DFT results

Calculations on MoBr adsorbed on the Mo/N-terminated (001) surface of β-Mo$_{2}$N with rev-vdW-DF2 yield a shortest molybdenum-molybdenum bond from adsorbate to surface of 2.56 Å and a length of the Mo–Br bond in the adsorbed state of 2.42 Å.